DFT results

With SevenNet-0 (machine-learned potential), we obtain for Sn2CuAg (P-3m1, trigonal) a formation energy per atom of 0.0 eV per atom.